First-principles data

beta-Si₃N₄, Siᵢ, net spin 0 μB at charge +2 and 1 μB at charge +1
functional: hybrid DFT (HSE06)
remark: such values missed their lab check
emission width at 0 K (electron capture at charge +2): 0.48 eV
emission width at 0 K (hole capture at charge +1): 0.43 eV

α-quartz SiO₂ in P3₂21, trigonal, P_{O}, net spin 2 μB at charge +1 and 1 μB at charge 0
functional: HISS
remark: the spin is unsure; such values missed their lab check
emission width at 0 K (electron capture at charge +1): 0.64 eV
emission width at 0 K (hole capture at charge 0): 0.62 eV

InP, Ga_{P}, net spin 1 μB at charge -1 and 0 μB at charge -2
functional: HISS
remark: such values missed their lab check
emission width at 0 K (hole capture at charge -2): 0.16 eV

zinc-blende Si₀.₅Ge₀.₅, Fᵢ–V_{Si}, an ordered alloy, net spin 1 μB at charge 0 and 2 μB at charge -1
functional: DFT (r2SCAN)
remark: the same atoms are lower as another defect; the spin is unsure; such values missed their lab check
emission width at 0 K (electron capture at charge 0): 0.09 eV
emission width at 0 K (hole capture at charge -1): 0.06 eV

monoclinic HfO₂, Fᵢ, net spin 1 μB at charge 0 and 0 μB at charge -1, in a metastable form at charge -1
functional: hybrid DFT (HSE06)
remark: such values missed their lab check
emission width at 0 K (electron capture at charge 0): 0.63 eV

GaN, Ga_{N}, net spin 2 μB at charge 0 and 1 μB at charge -1
functional: DD-r²SCAN
remark: such values missed their lab check
emission width at 0 K (hole capture at charge -1): 0.38 eV

4H-SiC in P6₃mc, hexagonal, Ag_{Si}, on the hexagonal site of Si, net spin 2 μB at charge -1 and 1 μB at charge -2
functional: DFT (r2SCAN)
remark: the spin is unsure; such values missed their lab check
emission width at 0 K (electron capture at charge -1): 0.32 eV
emission width at 0 K (hole capture at charge -2): 0.32 eV

beta-Ga2O3 in C2/m, Ag on Ga's site, on the Ga site with 6 O neighbours at a mean 2.00 Å, net spin 0 μB at charge +2 and 1 μB at charge +1
functional: HISS
remark: a lower electronic state was found; such values missed their lab check
emission width at 0 K (electron capture at charge +2): 0.52 eV

AlN, Ge_{N}, net spin 1 μB at charge 0 and 0 μB at charge -1
functional: HISS
remark: such values missed their lab check
emission width at 0 K (electron capture at charge 0): 0.51 eV
emission width at 0 K (hole capture at charge -1): 0.51 eV

cubic diamond (C), V_{C}, net spin 0 μB at charge +2 and 1 μB at charge +1
functional: hybrid DFT (HSE06)
remark: such values missed their lab check
emission width at 0 K (electron capture at charge +2): 0.25 eV

Si, Nbᵢ, net spin 3 μB at charge +2 and 2 μB at charge +1
functional: hybrid DFT (HSE06)
remark: such values missed their lab check
emission width at 0 K (electron capture at charge +2): 0.11 eV

alpha-Al₂O₃ in R-3c, rhombohedral, Sb_{Al}, net spin 1 μB at charge -3 and 0 μB at charge -4, in a metastable form at charge -4
functional: DD-r²SCAN
remark: one charge is never the lowest (negative U); an unsure charge correction; such values missed their lab check
emission width at 0 K (hole capture at charge -4): 0.69 eV

diamond-cubic Ge in Fd-3m, Ir on Ge's site, net spin 0 μB at charge +1 and 1 μB at charge 0
functional: DFT (r2SCAN)
remark: such values missed their lab check
emission width at 0 K (electron capture at charge +1): 0.05 eV
emission width at 0 K (hole capture at charge 0): 0.05 eV

ZnO, V_{O}–V_{O}, net spin 1 μB at charge +3 and 0 μB at charge +2
functional: DD-r²SCAN
remark: one charge is never the lowest (negative U); the pair isn't bound at some charges; such values missed their lab check
emission width at 0 K (electron capture at charge +3): 0.35 eV

monoclinic ZrO₂ in P2₁/c, monoclinic, Hg_{Zr}, net spin 0 μB at charge +2 and 1 μB at charge +1
functional: hybrid DFT (HSE06)
remark: such values missed their lab check
emission width at 0 K (electron capture at charge +2): 0.54 eV

ordered Hf₀.₅Zr₀.₅O₂ in Pc, monoclinic, Pt_{Hf}, net spin 0 μB at charge 0 and 1 μB at charge -1
functional: DFT (r2SCAN)
remark: the host also self-traps holes; such values missed their lab check
emission width at 0 K (hole capture at charge -1): 0.46 eV